compound  symmetry  system  theory  remark  result
TaNb₂CN₂  P6̄m2  oxygen dopant on a nitrogen site (ON) (next to 3 Nb and 3 Ta), 1 out of 16  SG4  -  N(E) within ~0.4 eV of EF 0.314 states/eV per atom
Hf₂CSn  R3̄m  yttrium dopant on a hafnium site (YHf), 1 out of 14  DFT (r2SCAN)  -  a-axis lattice constant 3.372 Å; cell length c 21.70 Å; average nearest-neighbor distance at the 3-coordinate dopant site 2.477 Å; volume change per atom 1.552 %
TiNiSi  P-62m  (10-10) surface, 20.9 Å film  DFT (PBEsol)  -  N(E) within ~0.2 eV of EF 0.741 states/eV per atom
Mg₅Y  R32  neutral magnesium vacancy defect (VMg) (next to 9 Mg and 3 Y), supercell size: 24 atoms  DFT (PBEsol)  -  N(E) within ~0.4 eV of EF 0.721 states/eV per atom
BaGeAs₂(110)  I4̄2d  13.2-Å-thick slab  DFT-LDA  -  calculated band-gap energy 0.65 eV
In₄BSb₅  Cm  cadmium dopant on an indium site (CdIn) (site 1 of 2), 1 out of 12  r2SCAN+rVV10  -  N(E) within ~0.4 eV of EF 0.179 states/eV per atom
Sn₃Ge₂Si₇  Cm  gallium dopant on a germanium site (GaGe) (next to 4 Si), 1 out of 6  r2SCAN+SOC  -  N(E) within ~0.4 eV of EF 0.073 states/eV per atom
RhNi₂Te₆(112̄0)  P3̄1m  10.1-Å-thick slab  hybrid DFT (HSE06)  doubtful: it includes the strain energy of another functional's geometry  surface energy per unit area 0.58 J/m2
ZrNiGe half-Heusler(110)  -  8.2-Å-thick slab  HSEsol+SOC  doubtful: it includes the strain energy of another functional's geometry  surface energy per unit area 2.47 J/m2
BeCd₂HgTe₄  I4̄2m  -  PBE0  -  mean atomic volume 31.4 Å³ per atom
K₂TcCl₆ (potassium hexachlorotechnetate)  -  (111) slab, thickness ~11 Å, Rb replacing the outermost K atoms  vdW-DF3-opt1  -  workfunction 5.25 eV
Ir₂CuNi  Pmm2  -  PET-OMat-S (machine-learned potential)  -  mean atomic volume 13.1 Å³ per atom
SrAgCrTe3  P21/m  (010) surface, 4.2 Å film  DFT (PBEsol)  -  surface energy per unit area 0.41 J/m2
Sr₂Pd₄As₃  I4̄m2  cobalt dopant on a palladium site (CoPd) (3-fold site), 1 out of 20  HSE03  -  N(E) within ~0.4 eV of EF 0.330 states/eV per atom
Ta₆VRu  I4/mmm  tin dopant on a vanadium site (Sn_V), 1 out of 4  PET-OMat-S (machine-learned potential)  -  substitutional energy 1.07 eV
Fe2Pt2Ni3  C2/m  -  DFT (PBEsol)  -  a-axis lattice constant 4.536 Å; length of lattice vector b 2.623 Å; cell length c 14.58 Å; volumetric mass density 13.05 g/cm^3; average nearest-neighbor distance 2.504 Å; mean Fe–neighbor distance (12 nearest neighbors) 2.592 Å